We ran HSE06 on SnSi₃O₈ [C2, No. 5] and found that its computed band gap is 5.41 eV.
We ran MS2 on HfZrSe₃Te [P3m1, No. 156] and found that its density of states within about 0.2 eV of the Fermi level is 0.167 states/eV per atom.